r²SCAN run on Hf2N2O [P21/m] finished: C46 = 14.3 GPa
r²SCAN run on ZrSnO4 [Cmmm] finished: C11 = 413 GPa, C12 = 14.7 GPa, C13 = 168 GPa, C22 = 435 GPa, C23 = 126 GPa, C33 = 447 GPa
r²SCAN run on Pd2SiY2 [C2/c] finished: C46 = 7.7 GPa
r²SCAN run on AlC2V3 [P63/mmc] finished: C11 = 431 GPa, C12 = 89.9 GPa, C13 = 116 GPa, C33 = 389 GPa, C44 = 168 GPa
r2SCAN+rVV10 run on InS [P63/mmc] finished: C11 = 81.8 GPa, C12 = 28.4 GPa, C13 = 13.9 GPa, C33 = 36.9 GPa, C44 = 10.3 GPa
r²SCAN run on YScMn2Si2C [Cm] finished: C46 = 5.1 GPa
r²SCAN run on Ti4RuS8 [C2/m] finished: C11 = 141 GPa, C12 = 52.6 GPa, C13 = 48.0 GPa, C22 = 169 GPa, C23 = 42.7 GPa, C33 = 172 GPa
r²SCAN run on microcline (AlKO8Si3) finished: C45 = 6.3 GPa, C46 = -1.9 GPa, C56 = -1.9 GPa
r²SCAN run on AuMg8Pd2 [C2/m] finished: C44 = 37.6 GPa, C55 = 15.5 GPa, C66 = 28.9 GPa, C15 = -7.0 GPa, C25 = -1.7 GPa, C35 = 2.8 GPa
r2SCAN+rVV10 run on BrI2NbO [C2] finished: C46 = 0.7 GPa
r2SCAN+U run on Nd2Co(SO4)2(TeO3)2 [P-1] finished: C11 = 97.8 GPa, C12 = 30.1 GPa, C13 = 42.1 GPa, C22 = 93.7 GPa, C23 = 37.1 GPa, C33 = 73.8 GPa
r²SCAN run on BaH2O14P4Si [P-1] finished: C11 = 149 GPa, C12 = 22.3 GPa, C13 = 26.6 GPa, C22 = 170 GPa, C23 = 43.4 GPa, C33 = 80.6 GPa
r2SCAN+rVV10 run on C10H16N2O4 [P21] finished: C46 = -2.2 GPa
r²SCAN run on Ca3Ga2Zn [P4/mmm] finished: C11 = 60.1 GPa, C12 = 29.4 GPa, C13 = 31.4 GPa, C33 = 58.6 GPa, C44 = 42.5 GPa, C66 = 41.1 GPa
r²SCAN run on MgPt2Rh [P4/mmm] finished: C11 = 284 GPa, C12 = 170 GPa, C13 = 161 GPa, C33 = 286 GPa, C44 = 117 GPa, C66 = 127 GPa
r2SCAN+rVV10 run on Bi2La4N2Se [C2/m] finished: C11 = 60.1 GPa, C12 = 27.0 GPa, C13 = 16.0 GPa, C22 = 79.5 GPa, C23 = 50.3 GPa, C33 = 77.1 GPa
r²SCAN run on HfRu6Sc5 [Immm] finished: C11 = 243 GPa, C12 = 96.1 GPa, C13 = 143 GPa, C22 = 291 GPa, C23 = 95.0 GPa, C33 = 244 GPa
r2SCAN+rVV10 run on C8H9BrF3NO [P1] finished: C24 = -0.3 GPa, C25 = 0.2 GPa, C26 = -0.7 GPa, C34 = -1.6 GPa, C35 = 0.1 GPa, C36 = 0.1 GPa
r²SCAN run on AuCaLa2 [Cmcm] finished: C11 = 42.7 GPa, C12 = 17.1 GPa, C13 = 36.8 GPa, C22 = 42.8 GPa, C23 = 21.4 GPa, C33 = 51.0 GPa
r²SCAN run on AsO5Ta [P4/n] finished: C11 = 205 GPa, C12 = -32.8 GPa, C13 = 42.7 GPa, C33 = 173 GPa, C44 = 56.8 GPa, C66 = 56.0 GPa
r2SCAN+U run on Ca2Cr2O5 [Ima2] finished: C11 = 259 GPa, C12 = 105 GPa, C13 = 80.1 GPa, C22 = 237 GPa, C23 = 91.7 GPa, C33 = 215 GPa
r²SCAN run on Al3PdRu2 [P4/mmm] finished: C11 = 339 GPa, C12 = 137 GPa, C13 = 126 GPa, C33 = 346 GPa, C44 = 104 GPa, C66 = 132 GPa
r2SCAN+rVV10 run on La2NTe [Cccm] finished: C44 = 19.5 GPa, C55 = 35.2 GPa, C66 = 27.4 GPa
r2SCAN+rVV10 run on C10H15N5O2 [P-1] finished: C24 = -2.2 GPa, C25 = 1.7 GPa, C26 = 2.9 GPa, C34 = -2.2 GPa, C35 = 4.8 GPa, C36 = -0.3 GPa